[TASK on r2SCAN geometries] F-doped anatase TiO2 (I41/amd) with 3.12% of the O sites substituted (1.8×10²¹ cm⁻³), periodic dopants in the neutral charge state, lattice vectors of the r2SCAN-relaxed undoped host, spin-orbit effects omitted (remark: not checked against measurements): εF − εc = 0.422 eV
[transition-state theory on r2SCAN+rVV10] lone In adatom at a square-microfaceted A step on Re(0001) (remark: this method missed its lab check on barriers; only a scale, as the barrier is under 3 kT): terrace hopping rate per path at 25 °C = 5.6e+10 s⁻¹, terrace hopping rate per path at 100 °C = 1e+11 s⁻¹, terrace hopping rate per path at 250 °C = 2e+11 s⁻¹, terrace hopping rate per path at 400 °C = 3e+11 s⁻¹
[ωB97M-V//ωB97X-D3(BJ)] the gas-phase ligand exchange SiBr4 + AlI3 → SiBr3I + AlBrI2 (remark: not checked against measurements): ΔH_rxn at 298 K = 1.9 kJ mol⁻¹, Gibbs free energy change for the reaction at 100 °C and 1 bar = -5.9 kJ mol⁻¹, Gibbs free energy change for the reaction at 200 °C and 1 bar = -8.0 kJ mol⁻¹, Gibbs free energy change for the reaction at 300 °C and 1 bar = -9.9 kJ mol⁻¹, Gibbs free energy change for the reaction at 400 °C and 1 bar = -11.9 kJ mol⁻¹
[HSE06-D3(BJ)//r2SCAN+rVV10] MnCl2(10-14) slab, reaction MnH2* → Mn vacancy + MnH2(g) at a top Mn atom (originally bonded to 5 Cl), in-plane supercell area: 1.58 nm2 (remark: not checked against measurements; a state may be metastable): etch product desorption energy = 2.54 eV